{"formula": "wurtzite aluminium nitride", "case": "N-Sc pair (N_{i}–Sc_{Al}), charge -3, Cs symmetry, local vibrational mode: the 3rd highest of 3, mostly of atoms other than the defect's N", "xc": "HSE06 at r²SCAN's lattice", "vibrational wavenumber in the harmonic approximation using a cell with 72 sites and a single k point [cm^-1]": 1042}
{"formula": "amorphous InGaZnO4 generated with a cooling rate of 3 K/ps", "case": "In atom (bonded to 5 O; 2.68 Å from the defect) at interstitial H (charge +1; as a hydroxyl; nearest metals Ga at 2.2 Å, Zn at 2.4 Å, Zn at 2.4 Å, Zn at 2.5 Å and In at 2.7 Å)", "xc": "r²SCAN", "remark": "not checked against measurements; a learned potential made the glass; without the cell's charged background, about 0.2 eV higher per unit of positive charge; with the core hole its sign may differ", "initial-state ΔBE(In 1s) vs. the In mean in the defect-free film [eV]": 0.47, "defect-induced initial-state shift in the In 1s binding energy of the same atom [eV]": 0.14}
{"formula": "non-crystalline Ga-Zn oxide of metal composition Ga:Zn = 1:2", "case": "Zn atom (bonded to 4 O; 2.84 Å from the defect) at an O vacancy (charge 0; the missing O was bonded to 1 Ga and 3 Zn; nearest metals Zn at 1.4 Å, Ga at 1.7 Å, Zn at 2.5 Å, Zn at 2.7 Å and Zn at 2.8 Å)", "xc": "r²SCAN", "remark": "such values missed their lab check; a learned potential made the glass", "electric quadrupole interaction constant C_Q(⁶⁷Zn) [MHz]": -17.7, "electric-field-gradient (EFG) asymmetry η": 0.24}
{"formula": "zinc-blende InP", "sg": "F-43m", "case": "O on P's site next to Si on In's site, charge +2, Cs symmetry, local vibrational mode: the 4th highest of 7 found about its light atoms", "xc": "r²SCAN", "remark": "the defect has a further local mode, which wasn't calculated; may lie within the host's longitudinal optical band", "ν_harm [cm^-1]": 360, "harmonic vibrational frequency with ¹⁸O substituted for ¹⁶O at the defect O atom [cm^-1]": 358, "harmonic wavenumber for ²⁸Si → ³⁰Si isotopic substitution at the Si atom of the defect [cm^-1]": 357}